Calculated properties

When the gas-phase ion-pair formation e⁻ + MoO2(OMe) → MoO2⁻ + OCH3⁺ (rearranged) + e⁻ is calculated with r²SCAN-D4//ωB97X-D3(BJ) (remark: not checked against measurements), the thermochemical threshold energy at 0 K is 9.82 eV.
We ran r²SCAN+rVV10 on an unsupported (111) nanosheet comprising 5 cationic layers of m-ZrO₂ (P21/c) (each face with 4 extra O in peroxide form per 49 Å² surface cell) (remark: not checked against measurements; rough) and found that its energy of a triplet state above the singlet is 3.5 eV.